Calculated properties

| Formula | Space group | Theory | Remark | E_form [eV atom⁻¹] |
|---|---|---|---|---|
| LuMg₂Zn₄ | I4/mmm | PET-OMAD-S (machine-learned potential) | - | -0.18 |
| H₂Sc₂SeTe | P6̄m2 | DFT (LDA) | - | -1.27 |
| C₃V₄ | C2/m | vdW-DF3-opt1 | - | -0.56 |
| SSeTe₂Ti₂ | Pm | BEEF-vdW | - | -0.97 |
| CaMg₃O₄ | Cmmm | DFT-r2SCAN | - | -2.94 |
| As₂InP₂Sb₃ | Cm | DFT-PBEsol | - | 0.13 |
| Nb2PtAl3 | P3m1 | r²SCAN+SOC | - | -0.26 |
| K2HfI6 | R-3 | r²SCAN+D3(BJ) | - | -1.61 |
| BrClH₂K₄ | P2/m | r²SCAN+D4 | - | -1.22 |
| MgMo₂Rh₃ | P4/mmm | DFT-HSE06 | - | -0.33 |
| BaAg2SiTe3Se | Cm | DFT-r2SCAN | - | -0.70 |
| AlGaY | P6̄m2 | DFT (LDA) | doubtful: it relaxed to a cell whose proportions differ from the given one's by over 8% | -0.65 |